the reactant complex of the gas-phase ligand exchange GeH(CH3)3 + Al(CH3)3 → Ge(CH3)4 + AlH(CH3)2, singlet / ωB97X-D3(BJ) / Ge–H separation for the bond that undergoes scission in the reaction 1.57 Å / Mayer bond index of the Ge-H bond that the reaction cleaves 0.73 / Al–C separation for the bond that undergoes scission in the reaction 1.97 Å / Mayer bond index of the Al-C bond that the reaction cleaves 1.03 / d(Ge–C) for the bond formed by the reaction 3.62 Å / Ge–C Mayer BO (bond made in the reaction) 0.00